Calculated properties

With rev-vdW-DF2//r²SCAN+rVV10, we obtain for clean monoclinic HfO2(-111) substrate after W(CO)6 adsorption (associative (non-dissociative) adsorption at 0.76 nm⁻²) (remark: not checked against measurements) an adsorption energy (negative if bound) of -1.02 eV. Calculations on decomposition of adsorbed SiH2OH to adsorbed SiH2 and adsorbed OH on the W(110) surface with harmonic transition-state theory on optB88-vdW//rev-vdW-DF2 (remark: the same calculation in rev-vdW-DF2 missed its lab check on barriers) yield a log10 of the forward rate constant in s⁻¹ (200 °C) of 6.4, a log10 of the forward rate constant in s⁻¹ (300 °C) of 7.5, a log10 of the forward rate constant in s⁻¹ (400 °C) of 8.2 and a log10 of the backward rate constant in s⁻¹ (300 °C, per site at unit coverages) of 5.6.